When the surface reaction SiHCl₂_ads → SiCl₂_ads + H_ads on tetragonal MoSi₂(110) terminated by both Mo and Si atoms is calculated with optB88-vdW//rev-vdW-DF2 (remark: not checked against measurements), the ΔEr (each adsorbed species calculated separately) is 0.24 eV.

We ran HSE06 on r2SCAN geometries on an O atom (bonded to 2 In and 1 Ga; 3.61 Å from the defect) at interstitial H (charge -1; as a hydroxyl; nearest metals Zn at 2.5 Å, Zn at 2.6 Å, In at 2.7 Å, Ga at 3.0 Å and Zn at 3.0 Å) in a-In–Ga–Zn–O with cation ratio In:Ga:Zn = 1:3:6 (remark: such values missed their lab check; a learned potential made the glass; it may ionize in a larger cell; metals trap two of the electrons, and in HSE06 such forms are almost never as stable as charge +1; includes a lasting rearrangement of the glass) and found that its C_Q (e²qQ/h) of ¹⁷O is 5.93 MHz.

We ran r2SCAN+rVV10 on atomic O adsorbed on bare rutile TiO2(110) (coverage 0.87 per nm²) (remark: not checked against measurements; depends on the slab's thickness) and found that its adsorption energy E_ads (negative = exothermic) is -1.99 eV and its adsorption energy relative to ½ O₂ is 0.84 eV.

When IGZO (#160) (ordered model) is calculated with HSE06 (partly with r2SCAN force constants) + 3- and 4-phonon and isotope scattering (remark: not checked against measurements; the real, disordered material conducts heat much less well), the average phonon scattering rate at 0.5 THz and 300 K is 1.4 ns⁻¹, the average phonon scattering rate at 1 THz and 300 K is 7.7 ns⁻¹, the average phonon scattering rate at 1.5 THz and 300 K is 19 ns⁻¹, the average phonon scattering rate at 2 THz and 300 K is 32 ns⁻¹, the average phonon scattering rate at 3 THz and 300 K is 120 ns⁻¹ and the average phonon scattering rate at 4 THz and 300 K is 170 ns⁻¹.